According to r²SCAN+U, SrCeO2Br (space group Cmc21, No. 36) has an electrons per atom (filled shells, Ce 5d) of 1.3, a band centre from the valence band top (filled shells, Ce 5d) of -4.47 eV, an electrons per atom (filled shells, Ce 4f) of 1.2, a band centre from the valence band top (filled shells, Ce 4f) of -0.48 eV, an electrons per atom (filled shells, O 2p) of 4.9 and a band centre from the valence band top (filled shells, O 2p) of -3.85 eV. At the r²SCAN level, YCoGa5 (space group P4/mmm) shows an interband ε2 (3 eV) of 22 and an interband ε2 (5 eV) of 7.8. According to r²SCAN, SrMgSn2 (space group P4/mmm) has a states at the Fermi level per eV per atom of its element (Sr 4d) of 0.38, a states at the Fermi level per eV per atom of its element (Sn 5s) of 0.045 and a states at the Fermi level per eV per atom of its element (Sn 5p) of 0.42. According to r²SCAN+rVV10 shifted to the HSE06 gap, KTl2ScCl6 (space group R-3, No. 148) has an onset of direct absorption at 1 per μm of 4.97 eV, a computed onset above band gap of 0.06 eV, an onset of direct absorption at 10 per μm of 5.08 eV, a direct absorption at 589 nm of 0.00 per μm and an efficiency of an ideal solar cell 0.5 μm thick by direct absorption of 0.0 %.